Relaxed structures from a DFT study of a Si dangling bond (backed by one Ge, one O and one Si) near the interface of SiO2 on Si0.5Ge0.5(001) strained to Si

They can include metastable forms and reference structures, such as a clean host or a free molecule. Learned potentials proposed many of the starting structures, and made any amorphous part.

A reaction's end (FGe44H7O69Si89), relaxed in r2SCAN:
210
Lattice="10.8886 0 0 0 10.8886 0 0.5626 0.159 30.5215" pbc="T T T"
O 2.867 8.173 0.113
O 8.363 2.673 0.242
Si 4.43 4.156 0.572
Si 1.703 7.094 0.574
Si 3.941 9.326 0.605
Si 1.201 1.185 0.73
Si 9.118 9.084 0.749
Si 7.286 1.536 0.768
Si 9.408 3.804 0.839
Si 7.477 7.345 0.775
H 3.045 2.383 1.527
H 2.586 2.983 1.559
Si 2.823 5.422 1.845
Ge 5.609 8.243 1.949
Ge 5.708 2.785 2.043
Si 8.28 5.495 2.015
Ge 0.125 8.212 1.953
Si 2.801 10.858 1.987
Si 8.281 10.817 2.121
Ge 0.053 2.655 2.192
Ge 4.199 6.777 3.312
Ge 4.23 1.347 3.377
Si 1.519 4.112 3.387
Ge 9.704 6.782 3.434
Si 1.471 9.541 3.421
Si 6.995 4.148 3.48
Si 6.88 9.553 3.492
Ge 9.598 1.264 3.579
Si 2.863 8.178 4.747
Si 2.88 2.763 4.769
Ge 5.541 5.435 4.836
Si 8.304 8.188 4.798
Si 8.3 2.762 4.871
Ge 0.162 5.4 4.865
Ge 0.142 10.808 4.93
Ge 5.538 10.878 4.898
Ge 1.548 1.385 6.221
Si 4.177 4.08 6.234
Ge 1.559 6.822 6.225
Ge 6.968 6.821 6.225
Si 4.146 9.5 6.231
Ge 6.953 1.394 6.269
Si 9.655 4.063 6.265
Si 9.606 9.485 6.276
Si 2.859 5.42 7.646
Si 8.293 5.407 7.625
Ge 5.571 8.204 7.642
Si 2.833 10.856 7.631
Ge 0.154 2.738 7.668
Ge 5.568 2.776 7.664
Ge 0.14 8.173 7.651
Si 8.286 10.864 7.654
Ge 4.172 1.357 9.024
Ge 9.642 6.766 9.038
Ge 9.632 1.346 9.073
Si 1.539 4.08 9.059
Si 6.976 4.095 9.065
Ge 4.199 6.801 9.066
Si 1.505 9.531 9.053
Si 6.942 9.545 9.059
Si 8.294 8.169 10.402
Si 2.879 2.745 10.454
Si 8.3 2.754 10.475
Ge 5.598 5.416 10.482
Ge 11.026 5.382 10.459
Si 2.851 8.208 10.454
Ge 11.021 10.843 10.487
Ge 5.547 10.891 10.454
Ge 1.536 6.78 11.848
Si 9.591 9.48 11.825
Ge 1.556 1.359 11.865
Ge 6.91 1.403 11.88
Si 4.216 4.07 11.875
Si 9.656 4.066 11.889
Ge 7.002 6.815 11.877
Si 4.165 9.571 11.862
Ge 10.956 8.115 13.215
Ge 5.582 8.247 13.208
Si 8.215 10.805 13.18
Ge 11.062 2.729 13.274
Si 2.905 5.414 13.26
Si 8.337 5.415 13.294
Si 2.861 10.888 13.329
Ge 5.558 2.793 13.38
Ge 9.597 1.247 14.512
Ge 4.264 6.851 14.631
Si 1.455 9.442 14.562
Si 1.587 4.078 14.66
Si 6.911 9.54 14.68
Ge 4.17 1.394 14.83
Si 7.016 4.147 14.75
Ge 9.641 6.778 14.766
Si 10.932 10.72 15.867
Si 8.37 2.658 15.977
Si 2.8 8.168 15.976
Ge 11.126 5.386 16.101
Ge 5.815 5.711 16.125
Si 8.269 8.237 16.085
Si 3.021 2.996 16.221
Ge 5.614 10.886 16.187
O 1.083 0.889 16.566
Si 10.08 3.605 17.253
Si 7.313 1.162 17.433
Si 4.232 4.6 17.361
Si 1.829 6.58 17.404
Si 3.978 9.598 17.371
Si 9.441 9.752 17.379
Si 0.807 1.998 17.717
O 2.3 2.651 17.713
Ge 6.954 7.177 17.777
O 3.068 5.633 17.916
O 8.413 10.926 17.922
H 3.063 10.549 18.064
O 5.017 3.964 18.638
H 9.662 3.992 18.613
O 6.808 1.998 18.742
O 1.117 7.207 18.727
O 10 8.958 18.705
Si 5.355 8.551 18.89
O 11.224 1.189 19.038
Si 6.327 3.402 19.392
O 7.555 4.47 19.411
O 9.605 6.411 19.48
Si 10.645 7.668 19.459
Si 8.022 6.02 19.659
O 5.966 9.843 19.725
O 4.784 7.522 20.043
Si 10.945 1.234 20.626
O 5.86 3.127 20.898
O 9.356 1.182 20.995
O 11.054 8.138 20.952
O 0.698 2.608 21.15
O 7.751 6.302 21.249
Si 5.666 10.412 21.219
O 4.673 0.793 21.262
O 0.726 10.778 21.253
O 3.276 2.967 21.543
Si 4.585 7.676 21.649
Si 4.736 2.338 21.746
O 7.063 10.9 21.844
O 1.608 4.981 21.876
Si 10.956 9.444 21.903
O 3.055 7.286 21.991
O 4.957 9.207 22.05
Si 8.616 0.266 22.123
Si 1.792 3.361 22.061
O 9.378 9.726 22.162
O 5.537 6.681 22.485
Si 7.026 6.098 22.691
Si 2.345 6.083 22.805
O 6.984 4.544 23.167
O 5.249 2.483 23.277
O 0.817 9.17 23.299
O 8.754 0.993 23.552
O 1.496 2.863 23.567
O 3.492 5.251 23.589
O 1.36 6.691 23.925
O 7.732 6.953 23.871
Si 6.211 3.477 24.125
H 1.907 3.305 24.317
Si 0.691 8.058 24.462
O 10.042 7.747 24.756
Si 8.132 1.216 25.019
O 7.226 2.561 24.987
Si 3.915 5.13 25.134
O 5.302 4.316 25.169
Si 8.614 7.198 25.204
O 7.254 10.794 25.442
O 2.683 4.299 25.797
O 4.096 6.588 25.796
O 1.386 8.593 25.802
O 9.378 1.443 26.025
O 8.772 5.782 25.996
O 7.982 8.331 26.183
O 5.47 8.85 26.198
Si 6.929 9.541 26.426
H 2.822 10.593 26.396
O 0.835 2.647 26.705
Si 4.595 7.665 26.898
Si 2.167 9.409 26.96
Si 2.112 3.551 27.116
Si 10.219 2.213 27.165
O 9.427 3.597 27.504
Si 9.064 5.184 27.475
O 3.296 8.383 27.556
O 3.317 2.639 27.665
O 5.477 4.165 27.871
O 6.974 10.133 27.941
O 5.49 6.846 27.983
O 10.323 6.019 28.098
O 1.114 9.898 28.098
O 5.511 1.453 28.203
O 1.729 4.687 28.191
O 10.385 1.146 28.388
Si 4.715 2.841 28.436
O 7.731 5.419 28.357
Si 6.135 5.477 28.575
Si 6.218 0.221 28.987
Si 0.651 5.519 29.054
Si 11.011 10.705 29.088
O 9.877 9.698 29.677
O 1.454 6.731 29.761
O 5.116 10.236 29.802
H 7.749 7.291 29.864
O 7.291 0.883 29.99
F 2.165 2.291 30.022
O 4.54 3.152 30.015
O 10.87 4.542 30.14
O 5.823 5.409 30.175
O 0.902 0.218 30.457

A reaction's end (FGe44H5O69Si89), relaxed in r2SCAN:
208
Lattice="10.8886 0 0 0 10.8886 0 0.5626 0.159 30.5215" pbc="T T T"
O 2.862 8.167 0.133
O 8.363 2.673 0.252
Si 4.419 4.108 0.599
Si 1.699 7.078 0.576
Si 3.936 9.332 0.604
Si 1.221 1.258 0.75
Si 7.281 1.537 0.773
Si 9.408 3.805 0.848
Si 7.485 7.358 0.765
Si 9.139 9.095 0.755
Si 2.803 5.367 1.833
Ge 5.603 8.239 1.943
Si 2.817 0.027 1.962
Si 8.284 5.508 2.012
Ge 0.142 8.219 1.96
Ge 5.724 2.796 2.061
Si 8.277 10.816 2.123
Ge 10.925 2.651 2.219
Ge 4.188 6.755 3.288
Ge 4.212 1.394 3.361
Si 1.526 4.085 3.386
Ge 9.706 6.794 3.432
Si 1.486 9.576 3.4
Si 7.005 4.166 3.489
Si 6.868 9.554 3.486
Ge 9.58 1.26 3.595
Si 2.865 8.185 4.721
Si 2.877 2.77 4.787
Ge 5.536 5.443 4.835
Si 8.299 8.195 4.796
Si 8.296 2.771 4.88
Ge 0.168 5.399 4.85
Ge 0.144 10.809 4.927
Ge 5.521 10.901 4.873
Ge 1.542 1.386 6.225
Si 4.179 4.09 6.239
Ge 1.56 6.83 6.206
Ge 6.965 6.827 6.223
Si 4.145 9.508 6.213
Ge 6.94 1.398 6.263
Si 9.66 4.071 6.263
Si 9.604 9.489 6.273
Si 2.857 5.434 7.64
Si 8.293 5.412 7.621
Ge 5.568 8.217 7.633
Ge 11.028 8.173 7.643
Si 2.832 10.854 7.625
Si 8.281 10.871 7.646
Ge 0.154 2.745 7.669
Ge 5.565 2.78 7.667
Ge 4.167 1.359 9.02
Ge 9.641 6.77 9.034
Si 1.502 9.532 9.048
Ge 9.627 1.352 9.068
Si 1.54 4.089 9.055
Si 6.976 4.1 9.062
Ge 4.197 6.813 9.06
Si 6.941 9.552 9.054
Si 2.878 2.751 10.449
Si 8.293 8.174 10.397
Si 8.298 2.759 10.474
Ge 5.596 5.424 10.475
Ge 11.025 5.386 10.457
Si 2.848 8.214 10.452
Ge 11.017 10.847 10.48
Ge 5.545 10.896 10.45
Ge 1.534 6.784 11.846
Si 9.59 9.484 11.82
Ge 1.553 1.363 11.858
Ge 6.908 1.407 11.877
Si 4.216 4.075 11.87
Si 9.656 4.07 11.887
Ge 7 6.82 11.872
Si 4.163 9.575 11.859
Ge 10.954 8.12 13.212
Ge 5.581 8.25 13.203
Si 8.213 10.809 13.177
Ge 11.061 2.731 13.269
Si 2.904 5.417 13.256
Si 8.335 5.42 13.289
Si 2.859 10.893 13.324
Ge 5.556 2.798 13.377
Ge 9.598 1.25 14.508
Ge 4.265 6.853 14.627
Si 1.454 9.446 14.558
Si 1.587 4.08 14.655
Si 7.016 4.15 14.747
Si 6.91 9.542 14.676
Ge 4.168 1.397 14.827
Ge 9.639 6.781 14.762
Si 10.931 10.722 15.865
Si 8.37 2.66 15.972
Si 2.801 8.171 15.97
Ge 11.125 5.387 16.097
Ge 5.814 5.713 16.123
Si 8.266 8.239 16.082
Si 3.02 2.998 16.219
Ge 5.613 10.888 16.184
O 1.081 0.889 16.569
Si 10.079 3.606 17.251
Si 7.312 1.165 17.428
Si 4.232 4.601 17.36
Si 1.829 6.581 17.395
Si 3.977 9.599 17.368
Si 9.439 9.753 17.376
Si 0.806 1.999 17.719
O 2.299 2.654 17.711
Ge 6.95 7.18 17.775
O 3.068 5.635 17.911
O 8.411 10.929 17.919
H 3.063 10.551 18.059
O 5.015 3.968 18.639
H 9.658 3.995 18.608
O 6.807 2.002 18.736
O 1.117 7.211 18.717
O 9.998 8.96 18.703
Si 5.349 8.551 18.892
O 11.228 1.194 19.043
Si 6.326 3.403 19.39
O 7.553 4.473 19.411
O 9.605 6.41 19.469
Si 10.644 7.667 19.451
Si 8.023 6.023 19.654
O 5.957 9.844 19.729
O 4.779 7.521 20.045
Si 10.946 1.229 20.631
O 5.863 3.12 20.896
O 11.056 8.13 20.945
O 9.356 1.174 20.996
O 0.697 2.6 21.166
O 7.758 6.311 21.245
Si 5.663 10.408 21.226
O 4.672 0.79 21.277
O 0.724 10.77 21.254
O 3.279 2.965 21.537
Si 4.739 2.34 21.749
Si 4.586 7.669 21.652
O 7.062 10.893 21.847
O 1.611 4.969 21.897
Si 10.954 9.433 21.899
O 3.059 7.272 22.001
Si 8.617 0.254 22.122
Si 1.798 3.349 22.071
O 4.955 9.2 22.054
O 9.375 9.713 22.154
O 5.543 6.674 22.483
Si 7.035 6.1 22.686
Si 2.354 6.07 22.822
O 7.002 4.544 23.157
O 5.247 2.5 23.281
O 0.81 9.154 23.296
O 8.76 0.974 23.553
O 1.517 2.839 23.576
O 3.5 5.239 23.608
O 1.37 6.682 23.94
O 7.739 6.956 23.869
Si 6.226 3.484 24.12
H 1.946 3.268 24.324
Si 0.694 8.05 24.467
O 10.05 7.726 24.771
Si 8.13 1.208 25.015
O 7.237 2.558 24.976
Si 3.936 5.121 25.15
O 5.34 4.334 25.176
Si 8.612 7.196 25.209
O 7.241 10.794 25.441
O 2.731 4.258 25.819
O 4.092 6.581 25.811
O 1.392 8.6 25.798
O 9.373 1.435 26.026
O 8.743 5.784 26.011
O 7.986 8.338 26.18
O 5.472 8.84 26.219
Si 6.929 9.541 26.43
H 2.847 10.589 26.382
O 0.822 2.659 26.687
Si 4.589 7.659 26.914
Si 2.176 9.417 26.951
Si 2.099 3.548 27.129
Si 10.21 2.221 27.156
O 9.412 3.598 27.499
Si 9.03 5.18 27.488
O 3.291 8.385 27.563
O 3.255 2.611 27.746
O 5.399 4.15 27.906
O 6.987 10.138 27.943
O 5.468 6.833 28.008
O 10.275 6.024 28.128
O 1.121 9.923 28.077
O 5.485 1.433 28.194
O 1.694 4.712 28.164
O 10.389 1.169 28.386
O 7.686 5.378 28.363
Si 4.678 2.806 28.477
Si 6.092 5.453 28.595
Si 6.213 0.215 28.985
Si 0.626 5.526 29.056
Si 11.046 10.743 29.083
O 9.926 9.742 29.7
O 1.436 6.737 29.761
O 5.117 10.213 29.79
H 7.755 7.288 29.855
O 7.27 0.897 29.993
O 4.559 3.064 30.075
O 10.87 4.537 30.147
F 2.16 2.5 30.156
O 5.783 5.38 30.195
O 0.995 0.297 30.401

A reaction's end (FGe44H7O69Si89), relaxed in HSE06:
210
Lattice="10.8886 0 0 0 10.8886 0 0.5626 0.159 30.5215" pbc="T T T"
O 2.909 8.174 0.148
O 8.403 2.699 0.295
Si 4.416 4.207 0.635
Si 1.728 7.112 0.596
Si 1.307 1.187 0.667
Si 3.982 9.327 0.654
Si 7.319 1.563 0.786
Si 7.513 7.352 0.82
Si 9.131 9.118 0.793
Si 9.468 3.807 0.888
Si 2.822 5.428 1.892
Ge 5.722 2.814 2.039
Si 8.325 5.503 2.047
Ge 0.154 8.243 1.97
Ge 5.633 8.228 1.993
Si 2.812 10.872 1.997
Ge 0.139 2.612 2.165
Si 8.284 10.838 2.158
Ge 4.217 6.772 3.348
Ge 4.217 1.397 3.351
Si 1.555 4.08 3.391
Si 1.506 9.556 3.443
Si 7.022 4.158 3.492
Ge 9.735 6.807 3.452
Si 6.89 9.563 3.517
Ge 9.643 1.278 3.578
Si 2.903 2.773 4.796
Si 2.883 8.184 4.765
Si 8.323 8.204 4.814
Si 8.331 2.77 4.868
Ge 0.19 5.391 4.855
Ge 5.566 5.432 4.857
Ge 0.161 10.811 4.943
Ge 5.528 10.912 4.879
Ge 1.564 1.389 6.234
Ge 1.58 6.814 6.227
Ge 6.989 6.829 6.236
Si 4.16 9.521 6.234
Ge 6.971 1.397 6.257
Si 4.202 4.084 6.255
Si 9.673 4.073 6.266
Si 9.624 9.492 6.29
Si 8.313 5.411 7.63
Ge 5.586 8.22 7.641
Si 2.848 10.858 7.641
Ge 0.168 2.747 7.672
Ge 5.596 2.775 7.67
Si 2.88 5.423 7.656
Ge 0.159 8.168 7.652
Si 8.297 10.869 7.655
Ge 4.191 1.36 9.027
Ge 9.658 6.768 9.043
Ge 9.642 1.353 9.074
Si 1.556 4.083 9.064
Si 6.997 4.099 9.068
Ge 4.214 6.814 9.069
Si 1.52 9.53 9.055
Si 6.959 9.551 9.062
Si 8.306 8.172 10.401
Si 2.895 2.748 10.453
Si 8.312 2.758 10.48
Ge 5.613 5.421 10.478
Ge 11.042 5.384 10.463
Si 2.861 8.212 10.46
Ge 11.031 10.843 10.482
Ge 5.561 10.892 10.458
Si 9.602 9.481 11.821
Ge 1.57 1.357 11.858
Ge 6.922 1.405 11.884
Si 4.228 4.074 11.87
Si 9.669 4.068 11.89
Ge 1.548 6.782 11.856
Ge 7.015 6.817 11.876
Si 4.174 9.574 11.863
Ge 10.962 8.118 13.217
Ge 5.588 8.245 13.204
Si 8.226 10.799 13.176
Ge 11.076 2.727 13.265
Si 2.919 5.412 13.259
Si 8.347 5.415 13.29
Si 2.87 10.887 13.328
Ge 5.564 2.796 13.377
Ge 9.613 1.243 14.501
Ge 4.273 6.848 14.631
Si 1.466 9.443 14.562
Si 1.599 4.073 14.652
Si 7.026 4.147 14.742
Si 6.92 9.535 14.673
Ge 4.175 1.395 14.827
Ge 9.643 6.777 14.767
Si 10.937 10.715 15.863
Si 8.381 2.655 15.954
Si 2.806 8.165 15.973
Ge 11.135 5.38 16.086
Ge 5.822 5.705 16.123
Si 8.258 8.228 16.086
Si 3.019 2.991 16.222
Ge 5.625 10.885 16.174
O 1.078 0.876 16.583
Si 10.082 3.601 17.237
Si 7.326 1.165 17.41
Si 4.233 4.595 17.359
Si 1.832 6.573 17.396
Si 3.988 9.601 17.356
Si 9.437 9.744 17.364
Si 0.805 1.993 17.721
O 2.294 2.647 17.706
Ge 6.946 7.167 17.786
O 3.071 5.629 17.904
O 8.419 10.927 17.9
H 3.076 10.553 18.047
O 5.025 3.97 18.637
H 9.638 4.006 18.581
O 6.821 2.015 18.707
O 1.106 7.196 18.712
O 9.998 8.945 18.683
Si 5.335 8.543 18.889
O 11.23 1.198 19.05
Si 6.327 3.394 19.388
O 7.547 4.47 19.447
Si 10.641 7.665 19.447
O 9.6 6.412 19.488
Si 8.022 6.018 19.675
O 5.951 9.818 19.739
O 4.724 7.526 20.027
Si 10.94 1.218 20.633
O 5.848 3.071 20.879
O 11.056 8.145 20.933
O 9.351 1.153 20.989
O 0.676 2.587 21.179
Si 5.666 10.37 21.238
O 4.673 0.747 21.302
O 7.76 6.32 21.264
O 0.729 10.77 21.261
O 3.267 2.911 21.527
Si 4.554 7.649 21.636
Si 4.73 2.301 21.743
O 1.638 4.94 21.847
O 7.068 10.852 21.848
Si 10.963 9.433 21.904
O 3.029 7.27 22.003
Si 8.616 0.242 22.121
Si 1.797 3.328 22.058
O 4.962 9.161 22.064
O 9.389 9.714 22.172
O 5.502 6.62 22.429
Si 6.999 6.085 22.68
Si 2.315 6.058 22.795
O 6.981 4.526 23.131
O 5.226 2.492 23.273
O 0.818 9.14 23.301
O 8.743 0.989 23.539
O 1.519 2.853 23.574
O 3.45 5.262 23.628
O 1.253 6.628 23.855
O 7.623 6.932 23.908
Si 6.203 3.482 24.102
H 1.967 3.283 24.305
Si 0.618 7.996 24.425
O 9.947 7.75 24.647
Si 8.122 1.229 24.999
O 7.213 2.566 24.963
O 5.32 4.341 25.152
Si 3.93 5.148 25.151
Si 8.553 7.217 25.198
O 7.239 10.818 25.431
O 2.745 4.272 25.846
O 4.105 6.6 25.813
O 1.285 8.404 25.814
O 9.368 1.487 25.996
O 8.768 5.832 26.028
O 7.947 8.366 26.174
O 5.442 8.887 26.231
H 2.547 10.504 26.168
Si 6.902 9.58 26.429
O 0.822 2.677 26.727
Si 4.548 7.708 26.912
Si 2.02 9.354 26.906
Si 2.084 3.588 27.14
Si 10.189 2.241 27.155
O 9.405 3.629 27.499
Si 9.029 5.214 27.5
O 3.223 8.415 27.511
O 3.249 2.637 27.789
O 5.38 4.224 27.921
O 6.954 10.216 27.922
O 5.429 6.895 28.022
O 0.896 9.801 27.993
H 3.057 1.082 28.105
O 1.702 4.734 28.189
O 10.275 6.031 28.17
O 5.502 1.535 28.331
O 7.668 5.432 28.344
O 10.353 1.161 28.355
F 3.092 0.226 28.505
Si 4.685 2.904 28.539
Si 6.082 5.532 28.606
Si 6.25 0.264 29.034
Si 0.637 5.551 29.089
Si 10.975 10.712 29.056
O 9.848 9.759 29.734
O 1.465 6.746 29.79
H 7.791 7.284 29.908
O 5.256 10.225 29.905
O 7.364 0.938 29.979
O 4.412 3.238 30.094
H 2.462 2.259 30.213
O 10.917 4.542 30.174
O 5.799 5.441 30.206
O 0.941 0.293 30.346

A reaction's end (FGe44H7O69Si89), relaxed in HSE06:
210
Lattice="10.8886 0 0 0 10.8886 0 0.5626 0.159 30.5215" pbc="T T T"
O 2.908 8.133 0.156
O 8.421 2.664 0.287
Si 4.372 4.219 0.63
Si 1.715 7.083 0.592
Si 1.398 0.922 0.731
Si 3.997 9.255 0.687
Si 7.312 1.537 0.761
Si 7.543 7.278 0.812
Si 9.13 9.067 0.756
Si 9.474 3.796 0.858
Si 2.833 5.441 1.918
Ge 0.281 2.623 2.018
Ge 5.687 2.773 1.995
Ge 0.138 8.194 1.972
Ge 5.681 8.18 1.986
Si 8.321 5.437 2.078
Si 8.305 10.808 2.113
Si 2.829 10.684 2.153
Ge 4.223 1.349 3.358
Si 1.586 4.062 3.389
Ge 4.242 6.763 3.362
Ge 9.737 1.27 3.458
Si 6.993 4.094 3.481
Ge 9.732 6.759 3.46
Si 1.475 9.423 3.538
Si 6.923 9.542 3.501
Si 2.915 2.737 4.797
Si 8.377 2.719 4.801
Si 2.9 8.108 4.827
Si 8.332 8.175 4.813
Ge 0.201 5.351 4.855
Ge 5.572 5.392 4.859
Ge 0.151 10.796 4.935
Ge 5.552 10.873 4.875
Ge 1.571 1.356 6.23
Ge 7.018 1.359 6.226
Si 9.675 4.031 6.245
Ge 6.996 6.796 6.23
Si 4.177 9.493 6.242
Si 4.212 4.047 6.26
Ge 1.591 6.743 6.261
Si 9.627 9.47 6.288
Ge 5.634 2.741 7.645
Si 8.325 5.379 7.617
Ge 0.173 8.145 7.643
Ge 5.598 8.187 7.643
Si 2.862 10.835 7.641
Ge 0.172 2.716 7.663
Si 2.892 5.368 7.683
Si 8.306 10.837 7.66
Ge 4.213 1.341 9.014
Ge 9.666 6.746 9.032
Ge 9.65 1.328 9.073
Si 1.556 4.042 9.075
Si 7.009 4.074 9.061
Ge 4.222 6.786 9.072
Si 1.531 9.506 9.052
Si 6.964 9.524 9.065
Si 8.316 8.147 10.398
Si 2.91 2.718 10.451
Si 8.322 2.738 10.477
Ge 5.626 5.397 10.475
Ge 11.048 5.366 10.46
Si 2.87 8.191 10.459
Ge 11.042 10.821 10.479
Ge 5.569 10.872 10.456
Si 9.609 9.463 11.816
Ge 1.581 1.334 11.858
Ge 6.928 1.389 11.881
Si 4.235 4.056 11.866
Si 9.673 4.053 11.887
Ge 1.553 6.765 11.853
Ge 7.022 6.798 11.874
Si 4.179 9.558 11.861
Ge 10.969 8.106 13.214
Ge 5.595 8.232 13.199
Si 8.235 10.786 13.172
Ge 11.085 2.715 13.258
Si 2.927 5.398 13.254
Si 8.354 5.401 13.291
Si 2.878 10.87 13.331
Ge 5.571 2.784 13.375
Ge 9.617 1.238 14.496
Si 1.603 4.066 14.647
Ge 4.274 6.841 14.627
Si 1.468 9.434 14.563
Si 7.026 4.142 14.744
Si 6.923 9.529 14.668
Ge 4.18 1.387 14.826
Ge 9.647 6.771 14.763
Si 10.941 10.713 15.861
Si 8.383 2.65 15.952
Si 2.808 8.155 15.972
Ge 11.143 5.379 16.08
Ge 5.826 5.71 16.123
Si 8.263 8.225 16.08
Si 3.023 2.988 16.216
Ge 5.629 10.879 16.173
O 1.079 0.868 16.59
Si 10.086 3.603 17.226
Si 7.328 1.163 17.414
Si 4.236 4.594 17.352
Si 1.834 6.57 17.401
Si 3.986 9.598 17.35
Si 9.439 9.743 17.356
Si 0.806 1.999 17.715
O 2.298 2.647 17.7
Ge 6.948 7.181 17.786
O 3.074 5.625 17.907
O 8.422 10.924 17.899
H 3.071 10.554 18.031
O 5.032 3.964 18.621
H 9.649 4.01 18.572
O 6.829 2.015 18.712
O 1.108 7.191 18.718
O 10.004 8.946 18.671
Si 5.342 8.567 18.892
O 11.215 1.229 19.052
Si 6.34 3.406 19.377
O 7.562 4.479 19.416
Si 10.645 7.674 19.45
O 9.6 6.425 19.501
Si 8.021 6.027 19.67
O 5.931 9.87 19.719
O 4.762 7.553 20.048
Si 10.93 1.275 20.637
O 5.863 3.122 20.877
O 11.055 8.181 20.929
O 9.342 1.225 21.005
O 0.679 2.649 21.157
Si 5.635 10.446 21.209
O 4.64 0.824 21.259
O 7.734 6.313 21.253
O 0.704 10.818 21.263
O 3.263 3.023 21.486
Si 4.71 2.375 21.718
Si 4.565 7.716 21.651
O 7.037 10.933 21.816
O 1.589 5.013 21.913
Si 10.929 9.477 21.887
O 3.039 7.317 21.995
O 4.925 9.249 22.044
Si 8.589 0.29 22.106
Si 1.79 3.393 22.053
O 9.347 9.75 22.117
O 5.532 6.743 22.489
Si 7.01 6.142 22.697
Si 2.328 6.127 22.824
O 6.935 4.596 23.183
O 5.189 2.545 23.254
O 0.757 9.202 23.297
O 8.714 0.985 23.549
O 1.544 2.85 23.548
O 3.482 5.308 23.606
O 1.347 6.749 23.939
O 7.734 6.996 23.866
Si 6.157 3.516 24.116
H 1.936 3.298 24.302
Si 0.663 8.108 24.477
O 10.028 7.774 24.808
O 7.17 2.576 24.947
Si 8.065 1.233 24.997
O 5.26 4.329 25.19
Si 3.877 5.147 25.15
Si 8.582 7.248 25.22
O 7.175 10.823 25.423
O 2.637 4.295 25.766
O 4.043 6.584 25.849
O 1.367 8.678 25.797
O 9.294 1.484 26.014
O 8.706 5.831 26.012
O 7.939 8.395 26.178
O 5.426 8.84 26.217
Si 6.86 9.582 26.425
H 2.818 10.645 26.437
O 0.757 2.678 26.677
Si 4.546 7.672 26.933
Si 2.145 9.46 26.977
Si 10.146 2.239 27.147
Si 2.013 3.608 27.088
O 9.392 3.642 27.509
Si 9.001 5.226 27.485
O 3.253 8.412 27.57
O 3.186 2.714 27.726
O 6.864 10.227 27.916
O 5.393 4.159 27.964
O 5.423 6.849 28.029
O 1.606 4.792 28.1
O 10.231 6.106 28.107
O 1.097 9.943 28.122
O 10.308 1.135 28.343
O 5.355 1.509 28.418
O 7.658 5.419 28.353
Si 4.549 2.899 28.56
Si 6.072 5.482 28.619
Si 0.583 5.615 29.034
Si 6.17 0.26 29.051
Si 10.954 10.723 29.088
H 0.807 2.607 29.465
H 1.527 2.766 29.454
O 9.862 9.672 29.677
O 1.462 6.76 29.763
H 7.805 7.209 29.907
O 5.19 10.202 29.925
O 7.326 0.917 29.962
F 2.98 1.253 30.024
O 4.221 3.366 30.083
O 10.784 4.684 30.142
O 5.812 5.428 30.227
O 0.761 0.302 30.483
